First-principles data

Ta3N4H (R-3m)
functional: r2SCAN+rVV10
density ρ: 12.26 g/cc
ΔE vs. competing phases: 265 meV per atom
cohesive energy per atom: 6.77 eV per atom
total density of states (TDOS) at EF: 0.12 per eV per atom

half-Heusler PtYSb
functional: r²SCAN
density ρ: 9.44 g/cc
ΔE vs. competing phases: -173 meV per atom
cohesive energy per atom: 5.47 eV per atom

GdIBr2 (C2/m)
functional: r2SCAN+rVV10
density ρ: 4.82 g/cc
ΔE vs. competing phases: 21 meV per atom
cohesive energy per atom: 4.10 eV per atom

rock-salt YN
functional: GGA-PBE
density ρ: 5.79 g/cc
cohesive energy per atom: 6.43 eV per atom
measured: density 5.89 g/cm³ (X-ray density), cohesive energy 1197 kJ/mol (heats of formation)

PbO2 (P-3m1)
functional: optB86b-vdW
density ρ: 8.93 g/cc
ΔE vs. competing phases: 118 meV per atom
measured: PbO2 (phase not stated): density 9375 kg/m³ (tetragonal)

CoPuSb2 (P4/nmm)
functional: r²SCAN
density ρ: 9.90 g/cc
ΔE vs. competing phases: 17 meV per atom
cohesive energy per atom: 3.81 eV per atom
total density of states (TDOS) at EF: 0.56 per eV per atom

IrMnSr2Si2 (P-4m2)
functional: r²SCAN
density ρ: 5.40 g/cc
cohesive energy per atom: 4.49 eV per atom
total density of states (TDOS) at EF: 0.28 per eV per atom

OsReSi3 (P-4c2)
functional: r²SCAN
density ρ: 10.68 g/cc
ΔE vs. competing phases: 185 meV per atom
cohesive energy per atom: 6.17 eV per atom
total density of states (TDOS) at EF: 0.71 per eV per atom

PtGe2 (Pnnm)
functional: r²SCAN
density ρ: 10.64 g/cc
ΔE vs. competing phases: 16 meV per atom
cohesive energy per atom: 4.80 eV per atom
total density of states (TDOS) at EF: 0.34 per eV per atom

WPdS2 (P63mc)
functional: r2SCAN+rVV10
density ρ: 9.28 g/cc
ΔE vs. competing phases: 194 meV per atom
cohesive energy per atom: 5.25 eV per atom

Ir2KB2 (I4/mmm)
functional: r2SCAN+rVV10
density ρ: 8.27 g/cc
cohesive energy per atom: 6.02 eV per atom
total density of states (TDOS) at EF: 0.24 per eV per atom

BaNiO2 (Cmcm)
functional: r²SCAN
density ρ: 6.04 g/cc
ΔE vs. competing phases: -80 meV per atom
cohesive energy per atom: 5.16 eV per atom

PaTe (Pm-3m), NSP calculation
functional: r2SCAN+rVV10
density ρ: 11.64 g/cc
cohesive energy per atom: 5.40 eV per atom
total density of states (TDOS) at EF: 2.717 per eV per atom

CaGaI3 (Cmcm)
functional: r2SCAN+rVV10
density ρ: 4.42 g/cc
cohesive energy per atom: 3.12 eV per atom

Al4B6O15 (R3)
functional: r²SCAN
density ρ: 2.80 g/cc
ΔE vs. competing phases: -7 meV per atom
cohesive energy per atom: 6.65 eV per atom

Cs3S5 (P1)
functional: r2SCAN+rVV10
density ρ: 3.42 g/cc
cohesive energy per atom: 3.15 eV per atom

ZrSBr (F-43m)
functional: r²SCAN
density ρ: 4.37 g/cc
cohesive energy per atom: 5.01 eV per atom

TiTaMoB6 (R3m)
functional: r²SCAN
density ρ: 8.19 g/cc
ΔE vs. competing phases: 67 meV per atom
cohesive energy per atom: 6.84 eV per atom
total density of states (TDOS) at EF: 0.38 per eV per atom

CsCl-type PbLi
functional: r2SCAN+rVV10
density ρ: 8.15 g/cc
ΔE vs. competing phases: -28 meV per atom
cohesive energy per atom: 2.67 eV per atom
total density of states (TDOS) at EF: 0.32 per eV per atom

CsPt (P63/mmc)
functional: GGA-PBE
density ρ: 7.16 g/cc
ΔE vs. competing phases: -3 meV per atom
cohesive energy per atom: 3.16 eV per atom
total density of states (TDOS) at EF: 0.54 per eV per atom

antifluorite K2PtCl6 (Fm-3m)
functional: vdW-DF-cx
density ρ: 3.49 g/cc
ΔE vs. competing phases: -138 meV per atom
measured: density 3.5 g/cm³ (cubic, 298 K)

MgScAlO4 (P2/m)
functional: r2SCAN+rVV10
density ρ: 3.57 g/cc
ΔE vs. competing phases: 39 meV per atom
cohesive energy per atom: 6.47 eV per atom

Ir2PaLa (Pmmn)
functional: r²SCAN
density ρ: 13.76 g/cc
ΔE vs. competing phases: 43 meV per atom
cohesive energy per atom: 7.06 eV per atom
total density of states (TDOS) at EF: 0.72 per eV per atom

YNiAl2 (Cmcm)
functional: r²SCAN
density ρ: 4.72 g/cc
ΔE vs. competing phases: -39 meV per atom
cohesive energy per atom: 4.67 eV per atom
total density of states (TDOS) at EF: 0.38 per eV per atom

CaLiPO4 (I-4)
functional: r2SCAN+rVV10
density ρ: 3.00 g/cc
ΔE vs. competing phases: 41 meV per atom
cohesive energy per atom: 5.61 eV per atom

HgCuSBr (Pbam)
functional: r²SCAN
density ρ: 6.58 g/cc
ΔE vs. competing phases: 17 meV per atom
cohesive energy per atom: 2.55 eV per atom
measured: HgCuSBr (orthorhombic): density 6.58 g/cm³ (295 K, calculated from X-ray cell)

Sc2LiPo2Te2 (P-3m1)
functional: r2SCAN+rVV10
density ρ: 6.30 g/cc
cohesive energy per atom: 3.95 eV per atom
total density of states (TDOS) at EF: 0.308 per eV per atom

GaScAu2O4 (P2/m)
functional: r2SCAN+rVV10
density ρ: 9.31 g/cc
ΔE vs. competing phases: 52 meV per atom
cohesive energy per atom: 5.17 eV per atom

BeB2S4 (I-4)
functional: r²SCAN
density ρ: 2.66 g/cc
cohesive energy per atom: 4.67 eV per atom

AcGdLa2O6 (P21)
functional: r²SCAN
density ρ: 7.43 g/cc
ΔE vs. competing phases: 56 meV per atom
cohesive energy per atom: 6.86 eV per atom

DyRuSi (P4/nmm)
functional: r²SCAN
density ρ: 8.49 g/cc
ΔE vs. competing phases: -25 meV per atom
total density of states (TDOS) at EF: 0.58 per eV per atom

D019 Mg3Y
functional: r²SCAN
density ρ: 2.68 g/cc
ΔE vs. competing phases: 9 meV per atom
cohesive energy per atom: 2.40 eV per atom
total density of states (TDOS) at EF: 0.76 per eV per atom